Computed values

When ordered AlP$_{0.75}$As$_{0.25}$ (Pm) is calculated with DFT (PBEsol) (remark: without LO-TO splitting), the highest Γ-point phonon frequency is 428 1/cm.
We ran DFT (PBEsol) on VMn2Hf (Fm-3m) and found that its net spin moment is 0.11 Bohr magnetons per atom.
We ran PET-MAD-S 1.6 (machine-learned potential) on SnGeSi$_2$O$_8$ (C2/m) and found that its wavenumber of the lowest-lying optical phonon at the Brillouin zone centre (negative if imaginary) is 161.1 1/cm.
We ran SevenNet-0 (machine-learned potential) on HfZr$_2$Nb$_2$O$_{10}$ (R$\bar{3}$m) (+2% biaxial strain in the (0001) plane) and found that its V/N is 11.1 Å3/atom.
We ran DFT (r2SCAN) on ordered PtSn$_{0.5}$Si$_{0.5}$ (Pmn2$_1$) (+2% biaxial strain in the (001) plane) (remark: doubtful) and found that its energy relative to the unstrained structure is 9.082 meV atom⁻¹.
When ordered Cd$_{0.375}$Zn$_{0.625}$S (P3m1) is calculated with PBEsol+D3, the computed lowest direct bandgap is 1.120 eV.
We ran DFT (PBE) on GaNO$_4$ (I$\bar{4}$) and found that its electron effective mass m* is 0.57 m_e.
We ran GW (G0W0@PBE) on BiSbO$_4$ (Cmmm) and found that its computed lowest direct bandgap is 2.731 eV.